{"compound": "MoSi2-type FeAl₂", "method": "DFT-r2SCAN", "density ρ [g/cm^3]": 4.81, "formation energy with respect to competing phases [meV per atom]": -21, "cohesive energy per atom [eV per atom]": 4.21, "total density of states (TDOS) at E_F [per eV per atom]": 0.01}